With hybrid DFT (HSE06), we obtain for a (11-20) slab of Nb2GaC (niobium gallium carbide) (#166) (4.7-Å-thick slab) (remark: doubtful: it includes the strain energy of another functional's geometry) a surface energy of 2.5 J/m². Calculations on RuAgCu2 (#156) with DFT-PBEsol yield a density of states within about 0.2 eV of the Fermi level of 0.821 states/eV per atom, a mean Fermi velocity of 4.081 10⁵ m/s, a spin polarisation near the Fermi level of 2.46 %, a shear modulus (Hill average) of 57.62 GPa, a Young's modulus (Hill average) of 156.5 GPa and an elastic constant C11 of 293.4 GPa. Calculations on a (1 1 0) slab of Ti4MoCo3 (#123) (8.5-Å-thick slab) with DFT-PBEsol yield a density of states within about 0.2 eV of the Fermi level of 0.889 states/eV per atom. Calculations on a V_{Se}^{0} center in CuMnSeTe (#8) (32-atom host supercell, chemical potentials taken from the elemental phases) with DFT-PBEsol yield a formation energy of 3.0 eV. With hybrid DFT (HSE06), we obtain for Bi substituting for Pb (site 2 of 7) in Pb7Se3Te4 (Cm) (1 in 21) (remark: doubtful: the cells may differ in a second way, such as a distortion that only some of them made, so their differences needn't come from the stated change) a calculated widest gap near the Fermi level of 0.654 eV. Calculations on Cd6NiPtAu4 (#139) with DFT (r2SCAN) yield a formation energy of -0.2 eV per atom. Calculations on the (110) surface of NbWMo3 (I4mm) (4.5 Å film) with PET-OMat-S (machine-learned potential) yield a surface energy of 2.7 J/m². Calculations on a F_{i}^{0} center in Ag2HgSe2 (#12) (35-atom host supercell) with DFT (r2SCAN) yield a largest shift of a host atom of 0.278 Å. With hybrid DFT (HSE06), we obtain for a Cu_{Al} center (next to 6 Al and 6 Co) in Co2Al5 (#194) (1/20 substitution) a density of states within about 0.4 eV of the Fermi level of 0.286 states/eV per atom. Calculations on a sheet of SnSi4C3Ge2 (Imm2) (1 layer) with DFT (r2SCAN) (remark: doubtful: differences from other cells or methods may come from unequal k-meshes, smearings or other settings) yield a density of states within about 0.2 eV of the Fermi level of 0.149 states/eV per atom. With rev-vdW-DF2, we obtain for ordered Mo0.75W0.25O2F2 (#44) (remark: doubtful) a hole mass (harmonic mean over directions) of 1.800 m_e. With DFT (r2SCAN), we obtain for HfTiPt9In (#139) a density of 18.37 g/cm³, a mean distance to the nearest neighbour of 2.761 Å, a lattice constant a of 5.633 Å, a lattice constant c of 23.89 Å, a mean distance from Ti to its 12 nearest neighbours of 2.790 Å and a mean distance from Hf to its 12 nearest neighbours of 2.800 Å. Calculations on a neutral H interstitial in Al2CO (I-42d) (32-atom cell) with N12-SX (remark: doubtful) yield a net spin moment of the cell of 0.250 μB and a largest spin moment on one atom of 0.009 μB. Calculations on OsHBr2Cl4 (C2/m) with r2SCAN+D3(BJ) yield a formation energy of -0.5 eV per atom. Calculations on the (100) surface of AgHg2AlS4 (I-42m) (14.4 Å film) with DFT (LDA) (remark: doubtful: it includes the strain energy of another functional's geometry) yield a surface energy of 0.5 J/m². Calculations on Ni substituting for V in YVO4 (I41/amd) (1 in 8) with r2SCAN+rVV10 yield a substitution energy of 9.6 eV. Calculations on the (100) surface of In2BPAs2 (Imm2) (7.6 Å film) with DFT-PBEsol yield a density of states within about 0.2 eV of the Fermi level of 0.133 states/eV per atom. Calculations on a Mn_{Te}^{0} center in MnTe2S6 (#12) (27-atom host supercell, chemical potentials taken from the elemental phases) with DFT (LDA) (remark: doubtful: it includes the strain energy of another functional's geometry) yield a formation energy of -1.5 eV. With DFT (r2SCAN), we obtain for TiMo2Mn (#216) a density of states within about 0.4 eV of the Fermi level of 0.698 states/eV per atom. Calculations on a (1 0 0) slab of TiTa (#65) (9.3-Å-thick slab) with DFT (r2SCAN) (remark: doubtful: the cells may differ in a second way, such as a distortion that only some of them made, so their differences needn't come from the stated change) yield a distance between the film's outermost nuclei of 7.137 Å. With DFT-PBEsol, we obtain for a (1 0 0) slab of Cu8P (#139) (3.8-Å-thick slab) a calculated band gap of 0.0 eV. With DFT (LDA), we obtain for a film, in (110) orientation, of RhPdZnGa (thickness ~8 Å, Al replacing the outermost Ga atoms) (remark: doubtful) a density of states within about 0.2 eV of the Fermi level of 0.382 states/eV per atom. Calculations on a two-dimensional structure of ordered Hf0.25Zr0.25Ti0.5Se2 (#12) (2L) with r2SCAN+D3(BJ) yield an electron affinity of 5.5 eV. Calculations on a Ge_{As} center (4-fold site) in La2MnIr4As3 (#115) (1/9 substitution) with DFT (r2SCAN) (remark: not the ground state) yield a lattice constant a of 4.201 Å, a lattice constant c of 10.51 Å, a mean distance from the doped site to its 4 nearest neighbours of 2.557 Å and a change in volume per atom of 0.103 %.